First-principles data

Formula & Symmetry & Method & Result \\
\hline
BiCo$_4$O$_8$ & C2/m & r2SCAN+U & other spins edge below the valence band top 0.01 eV; other spins edge above the conduction band bottom 0.08 eV \\
Zr$_3$RhZn$_2$ & P4/mmm & r²SCAN & interband ε2 (0.5 eV) 65; interband ε2 (0.75 eV) 47; interband ε2 (1 eV) 31; interband ε2 (1.25 eV) 33; interband ε2 (1.5 eV) 35; interband ε2 (2 eV) 23 \\
SrIr$_2$GaSi & P4/nmm & r²SCAN & shear modulus 62.5 GPa; Young's modulus 164 GPa; Poisson ratio 0.31; density 10.5 g/cm³; hydrostatic bulk modulus 146 GPa; universal anisotropy index 0.09 \\
Ba$_2$TiSe$_4$ & P2$_1$/m & r2SCAN+rVV10 & elastic constant (C11) 47.9 GPa; elastic constant (C12) 15.2 GPa; elastic constant (C13) 30.1 GPa; elastic constant (C22) 53.9 GPa; elastic constant (C23) 19.6 GPa; elastic constant (C33) 67.3 GPa \\
Bi$_3$ScS$_6$ & R$\bar{3}$ & r2SCAN+rVV10 shifted to the HSE06 gap & refractive index at long wavelengths 3.06; electronic permittivity 9.37; refractive index at 589 nm 3.52; birefringence at long wavelengths 0.159; birefringence at 589 nm 0.260; onset of direct absorption at 1 per μm 2.57 eV \\
La$_3$AuIn$_3$ & C2/m & r²SCAN & resistivity times mean free path along worst axis 65.0 ×10⁻¹⁶ Ω m² \\
SrAu$_2$In$_6$ & P4/mmm & r²SCAN & electrons per atom (filled shells, Au 5d) 9.7; band centre from the Fermi level (filled shells, Au 5d) -4.82 eV; electrons per atom (filled shells, In 5s) 1.3; band centre from the Fermi level (filled shells, In 5s) -4.91 eV; electrons per atom (filled shells, In 5p) 1.9; band centre from the Fermi level (filled shells, In 5p) -3.56 eV \\
La3ZnGa3Ge2 & P-62m & r²SCAN & plasma frequency 2.10 eV; rms Fermi velocity 3.81 ×10⁵ m/s; resistivity times mean free path 46.3 ×10⁻¹⁶ Ω m²; lowest plasma frequency 1.93 eV; highest plasma frequency 2.18 eV; resistivity times mean free path along best axis 43.5 ×10⁻¹⁶ Ω m² \\